Calculated properties

formula; symmetry; case; functional; remark; result
monoclinic AsKSe₂; Cc; substitutional iodine impurity at the selenium site (I_{Se}) (site 2 of 4), 1 out of 16; PBEsol+D3(BJ); -; "cell spin magnetic moment 1 μ_B; largest atomic spin magnetic moment 0.164 μ_B"
tetragonal Cd₂₅Fe₂S₂₇; I4mm; middle one of the dopant pairs; DFT-PBEsol; doubtful: the moment doesn't fit the electron count, so bands are partly filled on this k-mesh; "cell spin magnetic moment 8.75 μ_B; largest atomic spin magnetic moment 3.440 μ_B"
cubic yttrium(III) oxide; Ia3̄; substitutional ruthenium impurity at the yttrium site (Ru_{Y}) (site 1 of 2), 1 out of 16; vdW-DF-cx+U; -; "cell spin magnetic moment 0.999 μ_B; largest atomic spin magnetic moment 0.808 μ_B"
delafossite AgAlO2; R-3m; Rh substituting for Ag, 1 in 7; DFT (LDA); doubtful; "cell spin magnetic moment 0.175 μ_B; largest atomic spin magnetic moment 0.145 μ_B"
monoclinic CrITe₂; C2/m; neutral iodine-on-tellurium antisite (I_{Te}) (next to 1 Cr and 2 Te), 24-atom host supercell; r2SCAN+D3(BJ); doubtful: the moment doesn't fit the electron count, so bands are partly filled on this k-mesh; "cell spin magnetic moment 16.26 μ_B; largest atomic spin magnetic moment 3.289 μ_B"
tetragonal F₆InKRb₂; -; substitutional germanium impurity at the indium site (Ge_{In}), 1 out of 4; r2SCAN+rVV10; -; "cell spin magnetic moment 1 μ_B; largest atomic spin magnetic moment 0.301 μ_B"
MgIn2SnO6; R3; neutral Sn vacancy, 40-atom cell; DFT (r2SCAN); -; "cell spin magnetic moment 4.001 μ_B; largest atomic spin magnetic moment 0.612 μ_B"
cubic AlNbO₄ (aluminium niobate); F4̄3m; substitutional fluorine impurity at the oxygen site (F_{O}), 1 out of 16; DFT-PBEsol; -; cell spin magnetic moment 1 μ_B